First-principles data

Crystal  System  Theory  Remark  Height of the Fermi level above the valence band top [eV]  Absorption-edge blueshift [eV]  Electron optical effective mass [mₑ]  Unscreened free-carrier plasma energy [eV]
Zn2SnO4 (P4122) with Zr on 6.25% of the Zn sites (1.5×10²¹ cm⁻³)  periodic array of neutral dopants, site beside 6 O, at the undoped r2SCAN lattice, site symmetry 2, no spin-orbit coupling  TASK on r2SCAN geometries  the same calculation in HSE06 missed its lab check; another form is close in energy, and other methods may prefer it  4.549  1.656  0.703  2.46
O-site-doped InGaZnO4 (R3m, F/(F + O) = 1 at.%, N_F = 4.9×10²⁰ cm⁻³)  Ga and Zn each in their own layers, supercell of neutral dopants, 3m dopant site with 1 Ga and 3 Zn nearest neighbors, lattice constants from undoped r2SCAN, SOC not included  TASK on r2SCAN geometries  the same calculation in HSE06 missed its lab check; another form is close in energy, and other methods may prefer it  3.361  0.699  0.369  1.35